Simulation summary

r2SCAN meta-GGA predicts that GaScO<sub>3</sub>(100) (C2/m) (12.7 Å thick layer) has an ionization energy of 6.81 eV.
HSE06 hybrid DFT gives Hf<sub>2</sub>CoCuGe<sub>2</sub> (R3m) a calculated band gap of 1.01 eV.
DFT-LDA gives YInN2 (P4/mmm) (remark: doubtful) a density of states within about 0.2 eV of the Fermi level of 0.037 states/eV per atom.
vdW-DF-C09 predicts that vanadium incorporated on the Si sublattice (site 2 of 2) in HfZrSi<sub>2</sub>O<sub>8</sub> (Cm) (V doping level: 25%) has a calculated widest gap near the Fermi level of 1.960 eV and a calculated gap between filled and empty levels of 0.428 eV.
DFT (PBEsol) gives Zn incorporated on the Au sublattice (Zn<sub>Au</sub>) (next to 8 Au and 4 Pt) in PtAu (P4/mmm) (site fraction 1/12) (remark: doubtful) a density of states within about 0.4 eV of the Fermi level of 0.853 states/eV per atom.
HSE03 predicts that a neutral B self-interstitial (B<sub>i</sub>) in GaBSb<sub>2</sub> (P-4m2) (cell size N<sub>atoms</sub> = 64) (remark: doubtful) has a net spin moment of the cell of 1.004 μB.
DFT (PBEsol) gives Ba<sub>2</sub>ZrTiO<sub>6</sub> (P4mm) a density of 6.179 g/cm³, a mean distance to the nearest neighbour of 2.133 Å, a lattice constant a of 5.734 Å, a lattice constant c of 4.167 Å and a mean distance from Ba to its 8 nearest neighbours of 2.856 Å.
DFT-LDA predicts that ZnCdGeSiO<sub>6</sub> (R3) has a calculated widest gap near the Fermi level of 2.429 eV and a calculated gap between filled and empty levels of 2.429 eV.